Relaxed structures from a DFT study of Br on Te's site in Mg3CdTe4 (P-43m)

They can include metastable forms and reference structures, such as a clean host or a free molecule. Learned potentials proposed many of the starting structures, and made any amorphous part.

A periodic cell (BrCd6Mg18Te23, charge +1), relaxed in r2SCAN+rVV10:
48
Lattice="6.4584 -6.4584 6.4584 6.4584 -6.4584 -6.4584 6.4584 12.9167 0" pbc="T T T"
Br 8.15 -4.774 -4.773
Te 11.286 -1.648 -4.788
Te 8.05 1.641 -4.801
Te 11.269 4.819 -4.774
Mg 9.715 -6.42 -3.238
Mg 6.482 -3.215 -3.234
Mg 9.692 0.031 -3.238
Mg 6.433 3.238 -3.188
Mg 12.956 3.204 -3.229
Mg 9.643 6.484 -3.223
Te 11.262 -11.209 -1.662
Te 8.098 -8.04 -1.679
Te 4.864 -4.829 -1.676
Te 11.279 -4.788 -1.657
Te 1.691 -1.657 -1.654
Te 8.124 -1.651 -1.663
Te 14.578 -1.629 -1.62
Te 4.796 1.625 -1.583
Te 11.291 1.645 -1.639
Te 8.107 4.809 -1.62
Mg 9.649 -9.641 0.007
Cd 12.905 -6.43 -0.019
Mg 3.267 -3.266 0.005
Mg 9.702 -3.216 0.016
Mg 16.122 -3.245 0.034
Cd 6.495 -0.016 -0.018
Cd 12.903 -0.015 -0.011
Mg 3.252 3.247 0.04
Mg 9.707 3.222 0.021
Cd 6.446 6.428 -0.011
Cd 12.911 6.452 0.01
Te 11.31 -8.104 1.625
Te 8.099 -4.822 1.624
Te 4.813 -1.607 1.623
Te 8.114 1.604 1.638
Te 14.539 1.642 1.612
Te 8.095 8.078 1.608
Te 11.285 -1.632 1.653
Te 11.293 4.829 1.654
Mg 9.713 -6.438 3.208
Mg 6.491 -3.195 3.202
Mg 6.514 3.23 3.227
Mg 12.914 3.203 3.231
Mg 9.677 6.467 3.218
Mg 9.7 -0.011 3.264
Te 8.096 -1.657 4.873
Te 11.276 1.641 4.854
Cd 12.632 6.188 6.164

A periodic cell (BrCd6Mg18Te23, charge -1), relaxed in r2SCAN+rVV10 with forces of up to 0.10 eV/Å left:
48
Lattice="6.4584 -6.4584 6.4584 6.4584 -6.4584 -6.4584 6.4584 12.9167 0" pbc="T T T"
Te 11.48 5.033 -5.011
Te 8.188 1.665 -4.835
Br 8.241 -4.713 -4.022
Mg 12.791 -3.239 -3.259
Mg 9.688 -0.085 -3.276
Mg 12.775 3.285 -3.342
Mg 9.771 6.351 -3.323
Mg 9.711 -6.559 -2.981
Mg 6.405 -3.222 -2.993
Te 14.499 -1.716 -1.663
Te 4.882 1.61 -1.74
Te 11.262 1.593 -1.69
Te 8.088 4.838 -1.664
Te 14.471 4.712 -1.576
Te 11.215 8.021 -1.559
Te 11.305 -4.842 -1.514
Te 8.098 -1.596 -1.535
Mg 2.903 2.927 -0.213
Mg 9.66 3.201 -0.069
Cd 13.023 -6.465 0.04
Cd 6.391 0.034 0.034
Cd 12.926 -0.017 -0.048
Mg 16.157 3.133 -0.015
Cd 6.312 6.338 -0.018
Mg 9.562 9.636 0.002
Mg 9.648 -3.26 0.078
Mg 16.258 -3.099 0.055
Cd 12.904 6.419 0.061
Te 4.604 4.614 1.492
Te 11.389 -8.207 1.607
Te 4.697 -1.603 1.626
Te 11.281 -1.622 1.631
Te 14.551 1.567 1.633
Te 8.04 1.687 1.618
Te 11.225 4.753 1.628
Te 7.938 8.023 1.599
Te 8.072 -4.869 1.716
Mg 9.741 -6.596 3.221
Mg 6.336 -3.23 3.244
Mg 12.963 -3.226 3.185
Mg 9.673 0.064 3.176
Mg 12.904 3.166 3.203
Mg 9.573 6.412 3.166
Te 8.059 -1.563 4.696
Te 11.158 8.017 4.728
Te 11.237 1.637 4.827
Te 14.536 4.727 4.751
Cd 7.442 -5.436 5.715

A periodic cell (BrCd6Mg18Te23, atomic moments summing to 0.4 μB), relaxed in r2SCAN+rVV10:
48
Lattice="6.4584 -6.4584 6.4584 6.4584 -6.4584 -6.4584 6.4584 12.9167 0" pbc="T T T"
Te 11.243 -1.671 -4.811
Br 8.188 -4.702 -4.696
Te 11.255 4.804 -4.713
Mg 9.67 -6.432 -3.258
Mg 9.659 0.021 -3.266
Mg 6.449 -3.204 -3.222
Mg 6.438 3.215 -3.218
Mg 12.913 3.168 -3.236
Mg 9.621 6.466 -3.237
Te 11.257 -11.174 -1.665
Te 8.083 -8.076 -1.7
Te 4.841 -4.841 -1.679
Te 11.259 -4.824 -1.664
Te 1.748 -1.664 -1.656
Te 8.104 -1.644 -1.655
Te 14.542 -1.65 -1.637
Te 4.779 1.626 -1.612
Te 11.264 1.596 -1.638
Te 8.063 4.806 -1.625
Cd 12.914 -6.463 -0.043
Mg 9.678 -3.246 0.001
Mg 16.177 -3.193 0.019
Cd 6.463 -0.006 -0.021
Cd 12.901 -0.034 -0.007
Mg 3.211 3.207 0.037
Mg 9.69 3.218 -0.019
Mg 16.091 3.234 -0.014
Cd 6.415 6.426 -0.004
Cd 12.899 6.424 -0.033
Mg 9.686 9.622 -0.002
Te 11.302 -8.117 1.592
Te 8.071 -4.843 1.608
Te 14.511 -4.819 1.604
Te 11.265 -1.664 1.637
Te 4.78 -1.604 1.6
Te 8.096 1.61 1.631
Te 14.496 1.643 1.621
Te 11.278 4.812 1.611
Te 8.082 8.034 1.623
Mg 9.699 -6.471 3.187
Mg 6.437 -3.211 3.179
Mg 9.687 -0.03 3.241
Mg 6.469 3.221 3.22
Mg 12.91 3.261 3.277
Mg 9.723 6.455 3.259
Te 8.091 -1.688 4.834
Te 11.26 1.611 4.831
Cd 11.96 5.502 5.5

A periodic cell (BrCd6Mg18Te23, atomic moments summing to 0.5 μB), relaxed in r2SCAN+rVV10 with forces of up to 0.12 eV/Å left:
48
Lattice="6.4584 -6.4584 6.4584 6.4584 -6.4584 -6.4584 6.4584 12.9167 0" pbc="T T T"
Cd 6.518 -6.407 -6.408
Te 11.304 -1.607 -4.815
Te 8.048 1.6 -4.806
Te 11.235 4.78 -4.825
Br 8.414 -4.488 -4.498
Mg 12.888 3.22 -3.266
Mg 9.675 6.428 -3.26
Mg 9.74 -6.458 -3.187
Mg 6.456 -3.172 -3.18
Mg 9.694 0.02 -3.224
Mg 6.437 3.215 -3.205
Te 8.068 -8.063 -1.684
Te 4.855 -4.851 -1.678
Te 14.564 -1.658 -1.652
Te 11.307 -4.82 -1.616
Te 8.111 -1.618 -1.612
Te 4.773 1.612 -1.62
Te 11.299 1.622 -1.627
Te 8.079 4.816 -1.634
Mg 16.116 3.207 -0.068
Mg 9.678 9.674 -0.072
Cd 12.919 -6.495 -0.002
Mg 16.112 -3.261 0.022
Mg 9.688 -3.241 0.019
Cd 6.465 0.022 0.003
Cd 12.931 -0.039 -0.013
Mg 9.695 3.229 -0.016
Mg 3.28 3.284 0.005
Cd 6.454 6.481 -0.031
Cd 12.917 6.454 0.011
Te 11.284 -8.148 1.601
Te 8.092 -4.831 1.64
Te 11.283 -1.652 1.642
Te 4.782 -1.609 1.593
Te 8.103 1.632 1.636
Te 14.548 1.618 1.603
Te 11.273 4.82 1.624
Te 8.088 8.106 1.593
Mg 9.672 -6.517 3.211
Mg 6.398 -3.244 3.196
Mg 9.676 -0.031 3.233
Mg 6.472 3.227 3.22
Mg 12.905 3.194 3.199
Mg 9.663 6.468 3.197
Te 8.072 -1.691 4.822
Te 11.245 1.627 4.81
Te 14.542 4.771 4.764
Te 11.243 8.097 4.77

A periodic cell (BrCd6Mg18Te23, atomic moments summing to 0.4 μB), relaxed in r2SCAN+rVV10:
48
Lattice="6.4584 -6.4584 6.4584 6.4584 -6.4584 -6.4584 6.4584 12.9167 0" pbc="T T T"
Te 11.464 5.01 -4.995
Te 8.144 1.677 -4.812
Br 8.311 -4.61 -4.266
Mg 9.723 -0.032 -3.283
Mg 12.868 3.277 -3.342
Mg 9.741 6.401 -3.319
Mg 9.762 -6.503 -3.054
Mg 6.416 -3.152 -3.055
Te 14.532 -1.681 -1.659
Te 11.295 1.635 -1.701
Te 8.109 4.811 -1.677
Te 11.333 -4.816 -1.558
Te 8.122 -1.579 -1.582
Te 4.768 1.608 -1.647
Te 14.504 4.798 -1.635
Te 11.269 8.045 -1.625
Cd 12.913 -0.014 -0.057
Cd 6.377 6.366 -0.055
Cd 13.002 -6.452 0.04
Mg 9.674 -3.24 0.036
Mg 16.224 -3.138 0.03
Cd 6.432 0.04 0.013
Mg 2.991 2.984 -0.003
Mg 9.673 3.185 -0.045
Mg 16.125 3.207 -0.009
Cd 12.899 6.43 0.033
Mg 9.628 9.633 -0.017
Te 4.706 4.685 1.532
Te 11.345 -8.146 1.608
Te 4.73 -1.59 1.593
Te 11.282 -1.629 1.629
Te 8.086 1.626 1.649
Te 14.545 1.589 1.607
Te 11.243 4.777 1.616
Te 7.999 8.036 1.574
Te 8.072 -4.838 1.653
Mg 9.695 -6.529 3.189
Mg 6.367 -3.217 3.179
Mg 12.896 -3.237 3.233
Mg 9.654 -0.051 3.245
Mg 12.869 3.144 3.186
Mg 6.414 3.23 3.192
Mg 9.606 6.422 3.165
Te 14.577 4.701 4.704
Te 11.153 8.126 4.701
Te 8.045 -1.709 4.825
Te 11.221 1.609 4.824
Cd 6.772 -6.138 6.18

A periodic cell (BrCd12Mg36Te47, charge +1), relaxed in r2SCAN+rVV10:
96
Lattice="6.4584 12.9167 6.4584 6.4584 6.4584 -12.9167 -6.4584 12.9167 -6.4584" pbc="T T T"
Mg 0.034 16.125 -16.121
Te 1.638 17.795 -14.577
Mg 3.195 9.719 -12.889
Cd 0.006 12.934 -12.909
Mg -3.219 16.158 -12.907
Mg 3.237 16.174 -12.918
Cd 0.016 19.391 -12.889
Mg 3.239 22.617 -12.893
Te 4.872 11.262 -11.288
Te 1.645 14.567 -11.272
Te -1.624 17.751 -11.275
Te 4.831 17.755 -11.276
Te 1.648 21.022 -11.271
Te 4.832 24.213 -11.278
Mg 3.199 6.491 -9.662
Mg 0.01 9.702 -9.681
Mg 6.483 9.711 -9.67
Mg -3.203 12.949 -9.713
Mg 3.255 12.924 -9.684
Mg 0.002 16.158 -9.667
Mg 6.47 16.164 -9.678
Mg 3.239 19.386 -9.676
Mg 0.014 22.618 -9.678
Mg 6.457 22.616 -9.683
Mg 3.238 25.837 -9.679
Te 4.87 8.095 -8.118
Te 1.653 11.292 -8.092
Te 8.121 11.273 -8.108
Te 4.835 14.567 -8.089
Te 1.642 17.748 -8.083
Te 8.114 17.76 -8.079
Te 4.83 21.023 -8.089
Te 1.646 24.211 -8.084
Te 8.094 24.216 -8.091
Te 4.826 27.484 -8.087
Te -1.657 14.557 -8.045
Cd 0.013 6.472 -6.453
Mg 3.254 9.698 -6.457
Cd 0.039 12.934 -6.452
Cd 6.461 12.921 -6.461
Cd 0.006 19.381 -6.46
Cd 6.455 19.385 -6.459
Mg 3.237 22.613 -6.457
Mg -3.201 9.662 -6.428
Mg 9.67 16.135 -6.444
Mg -3.201 16.174 -6.426
Mg 3.243 16.161 -6.448
Te 1.65 8.103 -4.812
Te -1.65 11.333 -4.829
Te 4.839 11.29 -4.82
Te 8.094 14.545 -4.812
Br -4.754 14.617 -4.759
Te 1.65 14.565 -4.813
Te -1.639 17.738 -4.792
Te 11.275 17.737 -4.768
Te 4.838 17.753 -4.817
Te 1.65 21.006 -4.824
Te 8.089 21.016 -4.82
Te 4.835 24.207 -4.819
Mg 0.035 3.261 -3.259
Mg -3.22 6.468 -3.221
Mg 3.242 6.46 -3.206
Mg 0.007 9.712 -3.223
Mg -3.202 12.948 -3.216
Mg 3.246 12.927 -3.222
Mg 0.033 16.161 -3.217
Mg 6.461 16.152 -3.225
Mg 3.242 19.378 -3.224
Mg 0.013 22.591 -3.247
Te -1.647 14.586 -1.652
Te 1.637 4.803 -1.584
Te -1.63 8.111 -1.635
Te 4.833 8.107 -1.626
Te 1.647 11.295 -1.629
Te 4.832 14.564 -1.628
Te 8.1 17.744 -1.626
Te 1.647 17.756 -1.624
Te -1.619 21.037 -1.618
Te 4.835 21.022 -1.635
Te 1.69 24.194 -1.641
Cd 0.013 6.498 0.007
Mg 3.244 9.703 0.011
Cd 0 12.922 -0.004
Cd 6.464 12.926 -0.005
Mg 3.242 16.158 0.002
Cd 0.008 19.379 0.006
Te 1.65 8.109 1.648
Te 1.626 14.575 1.623
Te 8.099 14.557 1.633
Te 4.833 17.758 1.64
Te 1.642 21.012 1.641
Te 4.841 11.302 1.654
Mg 3.242 6.49 3.244
Mg 3.208 12.933 3.206
Te 4.81 14.618 4.808
Cd 6.183 12.655 6.182

A periodic cell (BrCd12Mg36Te47, charge -1), relaxed in r2SCAN+rVV10:
96
Lattice="6.4584 12.9167 6.4584 6.4584 6.4584 -12.9167 -6.4584 12.9167 -6.4584" pbc="T T T"
Br 1.746 21.123 -16.92
Mg 3.259 19.321 -15.915
Te 4.803 14.556 -14.568
Te 4.779 27.459 -14.572
Te 1.58 17.678 -14.496
Te 4.875 21.021 -14.462
Mg 3.227 16.113 -12.902
Cd 6.486 19.344 -12.862
Cd -0.013 19.372 -12.885
Mg 3.241 22.615 -12.858
Te 4.915 11.203 -11.279
Te 1.675 14.485 -11.29
Te 8.089 14.547 -11.268
Te -1.642 17.729 -11.265
Te 4.815 17.714 -11.258
Te 1.627 21.01 -11.253
Te 4.841 24.224 -11.25
Te 8.062 27.484 -11.268
Mg 6.349 29.153 -9.784
Mg 3.275 12.842 -9.708
Mg 0.06 16.13 -9.728
Mg 6.459 16.123 -9.651
Mg 9.663 19.349 -9.7
Mg 3.229 19.367 -9.665
Mg 6.472 22.609 -9.667
Mg 3.228 25.861 -9.668
Mg 6.426 9.733 -9.446
Te -1.549 14.532 -8.177
Te 1.627 11.268 -8.107
Te 4.798 14.527 -8.083
Te 1.625 17.734 -8.086
Te 8.09 17.714 -8.074
Te 4.827 21.005 -8.089
Te 11.193 20.983 -8.136
Te 1.632 24.223 -8.073
Te 8.118 24.197 -8.081
Te 4.819 27.507 -8.094
Te 4.763 8.058 -8.041
Te 8.109 11.356 -7.98
Cd -5.447 13.941 -7.153
Mg -3.541 15.857 -6.663
Cd -0.004 12.926 -6.477
Mg 3.19 22.564 -6.454
Mg 9.707 22.555 -6.466
Cd 6.446 25.834 -6.495
Mg 3.216 9.719 -6.444
Cd 6.476 13.014 -6.375
Mg 3.206 16.134 -6.45
Mg 9.832 16.284 -6.387
Cd -0.138 19.248 -6.443
Cd 6.478 19.375 -6.449
Te 11.512 17.967 -5
Te 1.585 8.149 -4.852
Te -1.853 17.555 -4.941
Te 1.557 20.924 -4.884
Te 4.831 24.163 -4.871
Te 4.828 11.31 -4.804
Te -1.72 11.353 -4.826
Te 1.612 14.547 -4.804
Te 8.155 14.641 -4.801
Te 4.811 17.739 -4.826
Te 8.114 20.982 -4.796
Mg 3.215 6.52 -3.288
Mg -0.063 9.726 -3.257
Mg -0.091 16.156 -3.284
Mg -3.223 19.323 -3.258
Mg 9.787 19.271 -3.32
Mg -0.013 22.563 -3.257
Mg 6.459 9.709 -3.201
Mg 3.219 12.931 -3.204
Mg 6.464 16.172 -3.213
Mg 3.191 19.375 -3.246
Mg 6.453 22.576 -3.248
Mg 3.25 25.746 -3.199
Te 1.604 4.93 -1.73
Te 1.569 17.736 -1.678
Te 4.794 21.012 -1.652
Te 1.603 24.112 -1.692
Te 4.816 8.089 -1.644
Te 1.613 11.269 -1.643
Te 4.826 14.563 -1.627
Te 8.124 17.748 -1.637
Cd 0.012 6.477 -0.019
Mg 3.213 9.671 -0.013
Cd 6.464 12.947 0.049
Mg 9.656 16.124 0.033
Mg 3.191 16.163 -0.031
Cd -0.015 19.41 -0.017
Cd 6.454 19.381 -0.042
Mg 3.173 22.614 -0.026
Te 4.805 11.263 1.61
Te 1.634 14.561 1.635
Te 4.799 17.761 1.581
Te 8.09 14.548 1.707
Mg 3.207 19.376 3.202
Mg 6.373 16.159 3.263

A periodic cell (BrCd12Mg36Te47, atomic moments summing to 0.4 μB), relaxed in r2SCAN+rVV10:
96
Lattice="6.4584 12.9167 6.4584 6.4584 6.4584 -12.9167 -6.4584 12.9167 -6.4584" pbc="T T T"
Br 1.735 21.122 -17.622
Mg 3.24 12.917 -16.132
Mg 0.015 16.134 -16.125
Mg 3.243 25.854 -16.114
Te 1.641 17.788 -14.571
Te 4.812 21.03 -14.553
Te 4.83 14.569 -14.542
Te 4.842 27.46 -14.522
Mg 3.211 9.708 -12.9
Cd 0.005 12.928 -12.906
Mg -3.215 16.162 -12.914
Mg 3.238 16.179 -12.911
Cd 0.014 19.394 -12.895
Cd 6.466 19.394 -12.9
Mg 3.243 22.619 -12.887
Cd 6.472 25.835 -12.897
Te 4.861 11.273 -11.272
Te 1.645 14.573 -11.265
Te 8.11 14.57 -11.259
Te -1.623 17.755 -11.269
Te 4.829 17.756 -11.265
Te 1.646 21.024 -11.26
Te 8.103 21.005 -11.267
Te 4.838 24.204 -11.259
Mg 3.213 6.479 -9.663
Mg 0.001 9.697 -9.676
Mg 6.484 9.711 -9.668
Mg -3.205 12.932 -9.703
Mg 3.249 12.929 -9.671
Mg 0.005 16.166 -9.656
Mg 6.466 16.166 -9.663
Mg 3.243 19.391 -9.659
Mg 0.018 22.623 -9.66
Mg 6.476 22.606 -9.672
Mg 3.242 25.852 -9.677
Te 4.859 8.111 -8.105
Te 1.647 11.291 -8.081
Te 8.105 11.282 -8.081
Te 4.829 14.564 -8.072
Te 1.643 17.755 -8.067
Te 8.088 17.759 -8.068
Te 4.828 21.033 -8.072
Te 11.296 21.137 -8.076
Te 1.66 24.216 -8.077
Te 8.093 24.223 -8.078
Te 4.836 27.476 -8.071
Te -1.654 14.566 -8.05
Cd 0.012 6.471 -6.449
Mg -3.205 9.671 -6.44
Mg 3.253 9.705 -6.441
Cd 0.023 12.933 -6.444
Cd 6.472 12.94 -6.431
Mg -3.233 16.144 -6.406
Mg 3.246 16.169 -6.433
Mg 9.747 16.208 -6.418
Cd 0.003 19.382 -6.429
Cd 6.46 19.385 -6.449
Mg 3.224 22.606 -6.427
Te 1.65 8.107 -4.801
Te -1.652 11.327 -4.809
Te 4.839 11.296 -4.801
Te 1.65 14.564 -4.802
Te 8.112 14.566 -4.821
Te -1.643 17.731 -4.791
Te 4.835 17.761 -4.797
Te 1.615 21.013 -4.796
Te 8.091 21.023 -4.809
Te 4.844 24.208 -4.82
Te 11.302 17.768 -4.696
Mg 0.018 3.25 -3.245
Mg 3.244 6.463 -3.195
Mg 0.007 9.718 -3.211
Mg 3.25 12.934 -3.202
Mg -3.233 12.965 -3.232
Mg 0.022 16.157 -3.202
Mg 6.479 16.16 -3.221
Mg 3.231 19.392 -3.214
Mg 0.029 22.665 -3.157
Te 1.642 4.806 -1.588
Te 4.837 8.104 -1.618
Te 1.645 11.299 -1.617
Te 4.84 14.578 -1.622
Te 1.65 17.748 -1.616
Te 8.098 17.756 -1.611
Te 4.845 21.012 -1.623
Te 1.766 24.222 -1.612
Cd 0.017 6.489 0.015
Mg 3.251 9.709 0.017
Cd 6.473 12.932 0.003
Mg 3.238 16.152 0.025
Te 4.851 11.303 1.634
Te 8.114 14.569 1.634
Te 4.838 17.766 1.639
Te 1.653 21.013 1.654
Mg 3.286 12.943 3.286
Cd 5.537 11.995 5.535

A periodic cell (BrCd6Mg18Te23, charge -1), relaxed in r2SCAN+rVV10:
48
Lattice="6.4584 -6.4584 6.4584 6.4584 -6.4584 -6.4584 6.4584 12.9167 0" pbc="T T T"
Te 11.222 -1.686 -4.811
Br 8.184 -4.724 -4.719
Te 11.31 4.855 -4.651
Mg 9.674 -6.461 -3.263
Mg 9.652 0.031 -3.278
Mg 6.455 -3.215 -3.25
Mg 12.915 3.166 -3.24
Mg 9.628 6.465 -3.234
Te 8.098 -8.082 -1.694
Te 11.242 -4.852 -1.657
Te 4.842 -4.807 -1.686
Te 8.094 -1.64 -1.665
Te 11.287 -11.124 -1.599
Te 14.427 -1.651 -1.629
Te 1.789 -1.601 -1.587
Te 4.797 1.638 -1.633
Te 11.272 1.569 -1.643
Te 8.035 4.811 -1.639
Mg 16.299 -3.076 -0.083
Mg 9.683 3.216 -0.081
Cd 12.895 6.432 -0.085
Cd 12.955 -6.436 -0.017
Mg 9.655 -3.262 -0.003
Cd 6.461 0.012 -0.026
Mg 3.199 3.195 0.017
Mg 16.09 3.228 0.005
Cd 6.453 6.425 0.049
Mg 9.673 9.633 -0.001
Cd 12.903 0.001 0.054
Te 11.268 4.808 1.504
Te 11.325 -8.094 1.587
Te 8.058 -4.855 1.615
Te 14.587 -4.761 1.557
Te 11.243 -1.683 1.63
Te 4.805 -1.598 1.589
Te 8.102 1.618 1.625
Te 14.46 1.702 1.693
Te 8.142 7.996 1.68
Mg 9.7 -6.494 3.203
Mg 6.409 -3.227 3.198
Mg 12.915 -3.25 3.204
Mg 9.676 -0.055 3.237
Mg 6.433 3.201 3.22
Mg 12.821 3.374 3.382
Mg 9.821 6.365 3.366
Te 8.076 -1.693 4.834
Te 11.271 1.506 4.837
Cd 11.777 5.332 5.324

A periodic cell (BrCd6Mg18Te23, charge -1), relaxed in r2SCAN+rVV10:
48
Lattice="6.4584 -6.4584 6.4584 6.4584 -6.4584 -6.4584 6.4584 12.9167 0" pbc="T T T"
Te 11.462 4.915 -4.996
Br 8.422 -3.867 -3.894
Mg 9.333 -6.372 -3.61
Mg 9.769 6.389 -3.385
Mg 9.676 -0.06 -3.288
Mg 12.858 3.24 -3.309
Mg 12.813 -3.201 -3.204
Mg 6.244 -2.881 -2.903
Te 8.109 -8.094 -1.74
Te 11.193 -4.94 -1.726
Te 14.555 -1.668 -1.662
Te 11.264 1.605 -1.686
Te 8.123 4.818 -1.708
Te 11.299 8.017 -1.659
Te 4.738 1.614 -1.641
Te 8.046 -1.388 -1.404
Mg 9.769 -9.755 -0.154
Cd 12.921 -6.437 -0.081
Mg 9.668 -3.264 -0.061
Cd 12.919 -0.03 -0.053
Mg 9.635 9.613 -0.078
Mg 16.218 -3.188 0.016
Mg 9.652 3.187 -0.036
Cd 6.472 6.398 -0.003
Cd 12.956 6.383 -0.018
Mg 2.887 2.849 0.081
Cd 6.338 0.157 0.186
Cd 0.997 0.216 0.256
Te 14.585 1.601 1.524
Te 4.753 4.736 1.5
Te 11.276 -8.086 1.557
Te 8.056 -4.818 1.609
Te 14.549 -4.827 1.598
Te 4.708 -1.653 1.616
Te 11.272 -1.671 1.601
Te 11.255 4.786 1.592
Te 8.1 8.033 1.649
Te 8.101 1.681 1.751
Mg 12.881 3.114 3.124
Mg 9.633 -6.519 3.176
Mg 6.337 -3.276 3.231
Mg 12.892 -3.259 3.228
Mg 9.666 -0.097 3.268
Mg 9.77 6.472 3.289
Te 14.561 4.644 4.643
Te 8.053 -1.757 4.847
Te 11.272 1.573 4.815
Te 5.01 -4.987 4.929

A periodic cell (BrCd6Mg18Te23, charge +1), relaxed in HSE06:
48
Lattice="6.4584 -6.4584 6.4584 6.4584 -6.4584 -6.4584 6.4584 12.9167 0" pbc="T T T"
Br 8.15 -4.774 -4.773
Te 11.286 -1.648 -4.788
Te 8.05 1.641 -4.801
Te 11.269 4.819 -4.774
Mg 9.715 -6.42 -3.238
Mg 6.482 -3.215 -3.234
Mg 9.692 0.031 -3.238
Mg 6.433 3.238 -3.188
Mg 12.956 3.204 -3.229
Mg 9.643 6.484 -3.223
Te 11.262 -11.209 -1.662
Te 8.098 -8.04 -1.679
Te 4.864 -4.829 -1.676
Te 11.279 -4.788 -1.657
Te 1.691 -1.657 -1.654
Te 8.124 -1.651 -1.663
Te 14.578 -1.629 -1.62
Te 4.796 1.625 -1.583
Te 11.291 1.645 -1.639
Te 8.107 4.809 -1.62
Mg 9.649 -9.641 0.007
Cd 12.905 -6.43 -0.019
Mg 3.267 -3.266 0.005
Mg 9.702 -3.216 0.016
Mg 16.122 -3.245 0.034
Cd 6.495 -0.016 -0.018
Cd 12.903 -0.015 -0.011
Mg 3.252 3.247 0.04
Mg 9.707 3.222 0.021
Cd 6.446 6.428 -0.011
Cd 12.911 6.452 0.01
Te 11.31 -8.104 1.625
Te 8.099 -4.822 1.624
Te 4.813 -1.607 1.623
Te 8.114 1.604 1.638
Te 14.539 1.642 1.612
Te 8.095 8.078 1.608
Te 11.285 -1.632 1.653
Te 11.293 4.829 1.654
Mg 9.713 -6.438 3.208
Mg 6.491 -3.195 3.202
Mg 6.514 3.23 3.227
Mg 12.914 3.203 3.231
Mg 9.677 6.467 3.218
Mg 9.7 -0.011 3.264
Te 8.096 -1.657 4.873
Te 11.276 1.641 4.854
Cd 12.632 6.188 6.164

A periodic cell (BrCd6Mg18Te23, net moment 1 μB), relaxed in HSE06:
48
Lattice="6.4584 -6.4584 6.4584 6.4584 -6.4584 -6.4584 6.4584 12.9167 0" pbc="T T T"
Te 11.246 -1.664 -4.81
Br 8.187 -4.713 -4.709
Te 11.26 4.808 -4.715
Mg 9.674 -6.439 -3.254
Mg 9.659 0.019 -3.255
Mg 6.45 -3.214 -3.229
Mg 6.435 3.213 -3.22
Mg 12.918 3.176 -3.24
Mg 9.627 6.467 -3.238
Te 11.254 -11.173 -1.66
Te 8.083 -8.071 -1.691
Te 4.843 -4.837 -1.676
Te 11.259 -4.83 -1.663
Te 1.744 -1.659 -1.653
Te 8.091 -1.648 -1.653
Te 14.528 -1.646 -1.637
Te 4.782 1.62 -1.613
Te 11.271 1.599 -1.639
Te 8.063 4.806 -1.631
Cd 12.913 -6.462 -0.038
Mg 9.677 -3.245 -0.001
Mg 16.174 -3.194 0.017
Cd 6.461 -0.004 -0.021
Cd 12.898 -0.033 -0.006
Mg 3.211 3.209 0.029
Mg 9.688 3.217 -0.021
Mg 16.093 3.234 -0.011
Cd 6.423 6.425 -0.008
Cd 12.897 6.427 -0.034
Mg 9.686 9.631 -0.003
Te 11.305 -8.115 1.596
Te 8.071 -4.843 1.605
Te 14.514 -4.827 1.608
Te 11.262 -1.66 1.636
Te 4.789 -1.603 1.6
Te 8.094 1.607 1.629
Te 14.497 1.638 1.618
Te 11.278 4.814 1.601
Te 8.082 8.035 1.618
Mg 9.694 -6.471 3.189
Mg 6.438 -3.218 3.182
Mg 9.683 -0.03 3.243
Mg 6.467 3.218 3.22
Mg 12.906 3.261 3.274
Mg 9.722 6.453 3.259
Te 8.082 -1.686 4.837
Te 11.263 1.601 4.833
Cd 11.978 5.52 5.518

A periodic cell (BrCd6Mg18Te23, charge -1), relaxed in HSE06:
48
Lattice="6.4584 -6.4584 6.4584 6.4584 -6.4584 -6.4584 6.4584 12.9167 0" pbc="T T T"
Te 11.461 5.015 -4.984
Te 8.189 1.658 -4.842
Br 8.223 -4.725 -4.003
Mg 12.798 -3.241 -3.258
Mg 9.686 -0.083 -3.27
Mg 12.789 3.282 -3.334
Mg 9.767 6.364 -3.315
Mg 9.711 -6.559 -2.977
Mg 6.397 -3.219 -2.989
Te 4.901 1.603 -1.751
Te 14.496 -1.705 -1.665
Te 11.263 1.594 -1.688
Te 8.089 4.84 -1.664
Te 14.475 4.721 -1.567
Te 11.309 -4.845 -1.513
Te 8.09 -1.596 -1.53
Te 11.219 8.023 -1.549
Mg 2.903 2.92 -0.228
Cd 12.924 -0.015 -0.05
Mg 9.659 3.201 -0.068
Cd 13.021 -6.468 0.04
Mg 16.256 -3.104 0.048
Cd 6.392 0.035 0.033
Mg 16.159 3.132 -0.009
Cd 6.314 6.337 -0.019
Mg 9.561 9.641 0.007
Mg 9.652 -3.259 0.077
Cd 12.902 6.419 0.058
Te 4.608 4.617 1.499
Te 11.39 -8.203 1.604
Te 4.698 -1.596 1.622
Te 11.282 -1.617 1.629
Te 14.545 1.564 1.627
Te 8.04 1.681 1.612
Te 11.23 4.757 1.622
Te 7.94 8.016 1.598
Te 8.067 -4.871 1.704
Mg 9.74 -6.589 3.219
Mg 6.34 -3.225 3.237
Mg 12.969 -3.225 3.177
Mg 9.674 0.065 3.175
Mg 12.903 3.166 3.2
Mg 9.579 6.41 3.165
Te 8.049 -1.55 4.693
Te 14.545 4.72 4.74
Te 11.151 8.035 4.718
Te 11.244 1.631 4.827
Cd 7.433 -5.457 5.726
